V2GaSi (P6_3/mmc, hexagonal) by r²SCAN => D_calc 5.529 g cm⁻³, average nearest-neighbor distance 2.422 angstrom, a-axis lattice constant 3.317 angstrom, c-axis lattice parameter 12.59 angstrom, mean V-site bond distance (CN = 6) 2.483 angstrom
LaPd5 (F-43m, cubic) by r²SCAN => D_calc 10.31 g cm⁻³, average nearest-neighbor distance 2.820 angstrom, a-axis lattice constant 7.562 angstrom, avg. 1NN shell distance (Pd site) 2.872 angstrom
Co10CuRu (Cm, monoclinic) by PBEsol => D_calc 9.772 g cm⁻³, average nearest-neighbor distance 2.440 angstrom, a-axis lattice constant 4.969 angstrom, b-axis length 7.983 angstrom, c-axis lattice parameter 6.578 angstrom, conventional unit cell angle β 100.9 deg
CuAsN2 (C2, monoclinic) by r²SCAN => D_calc 5.970 g cm⁻³, average nearest-neighbor distance 1.854 angstrom, a-axis lattice constant 6.404 angstrom, b-axis length 8.450 angstrom, c-axis lattice parameter 6.854 angstrom, conventional unit cell angle β 92.74 deg
BaPdO3 (P6_3/mmc, hexagonal) by HSE06 => D_calc 6.555 g cm⁻³, average nearest-neighbor distance 2.166 angstrom, a-axis lattice constant 5.706 angstrom, c-axis lattice parameter 5.243 angstrom, mean Pd-site bond distance (CN = 6) 1.994 angstrom
ordered Hf0.2Ti0.8S2 (P-3m1, trigonal) by r2SCAN+D3(BJ) => D_calc 3.885 g cm⁻³, average nearest-neighbor distance 2.442 angstrom, a-axis lattice constant 3.454 angstrom, c-axis lattice parameter 28.57 angstrom, mean S-site bond distance (CN = 3) 2.442 angstrom
NiSi2P3 (Cm, monoclinic), Cm order by r²SCAN => D_calc 3.354 g cm⁻³, average nearest-neighbor distance 2.194 angstrom, a-axis lattice constant 6.255 angstrom, b-axis length 10.86 angstrom, c-axis lattice parameter 6.408 angstrom, conventional unit cell angle β 109.1 deg
Cs4RbKSb2 (P-62m, hexagonal) by HSE06 => D_calc 3.550 g cm⁻³, average nearest-neighbor distance 3.817 angstrom, a-axis lattice constant 11.03 angstrom, c-axis lattice parameter 11.98 angstrom, mean Sb-site bond distance (CN = 11) 4.011 angstrom
ordered Co3Al2.5Ga1.5 (Pm, monoclinic), Pm order with 42% unlike pairs by r²SCAN => D_calc 6.524 g cm⁻³, average nearest-neighbor distance 2.407 angstrom, a-axis lattice constant 6.805 angstrom, b-axis length 4.000 angstrom, c-axis lattice parameter 6.927 angstrom, conventional unit cell angle β 109.7 deg
MgCdSi2As4 (Aem2, orthorhombic) by r²SCAN => D_calc 4.283 g cm⁻³, average nearest-neighbor distance 2.395 angstrom, a-axis lattice constant 8.341 angstrom, b-axis length 8.172 angstrom, c-axis lattice parameter 11.21 angstrom
AgCdSbS4 (P1, triclinic) by r²SCAN => D_calc 4.270 g cm⁻³, average nearest-neighbor distance 2.398 angstrom, a-axis lattice constant 6.621 angstrom, b-axis length 6.731 angstrom, c-axis lattice parameter 12.90 angstrom
NbRuCo2 (Amm2, orthorhombic) by PBEsol => D_calc 10.32 g cm⁻³, average nearest-neighbor distance 2.525 angstrom, a-axis lattice constant 4.192 angstrom, b-axis length 5.265 angstrom, c-axis lattice parameter 9.095 angstrom, mean Ru-site bond distance (CN = 12) 2.608 angstrom